r2SCAN+rVV10 predicts that monoclinic Cs3Tm2YS6 in C2/m has a hole mass along the b-axis of 0.70 mₑ, a hole effective mass along the a axis of 0.70 mₑ and a hole effective mass perpendicular to the ab plane of 5.0 mₑ. r2SCAN gives ErBiGeO5 in Pbca a hole mass along the b-axis of 3.7 mₑ, a hole effective mass along [001] of 5.0 mₑ and a hole effective mass along the a axis of 5.3 mₑ. r2SCAN gives monoclinic Na2NpVO6 in C2/m a hole mass along the b-axis of 5.8 mₑ and a hole effective mass along [001] of 6.0 mₑ. r2SCAN+rVV10 gives BaSiAs2 in C2/c a hole mass along the b-axis of 1.1 mₑ, a mh* (3° from a*) of 1.1 mₑ and a mh* (3° from c) of 5.0 mₑ. r2SCAN+rVV10 predicts that CsKNa2Te2 in P4mm has a basal-plane hole effective mass of 1.1 mₑ and a hole effective mass along [001] of 8.2 mₑ. r2SCAN+rVV10 gives triclinic NaZn2(SO3)2(OH)·H2O in P-1 a mh* at 5° from [111] of 1.8 mₑ, a mh* at 21° from [1−10] of 7.0 mₑ and a mh* at 17° from [11−1] of 40 mₑ. r2SCAN gives Li6TeO6 in R-3 a basal-plane hole effective mass of 5.4 mₑ and a hole effective mass along [001] of 5.3 mₑ. r2SCAN+rVV10 predicts that monoclinic Cs2CeI4Cl2 in C2/m has a hole mass along the b-axis of 0.70 mₑ, a hole mass 6° off the a-axis of 12 mₑ and a mh at 6° to the (001) plane normal of 35 mₑ.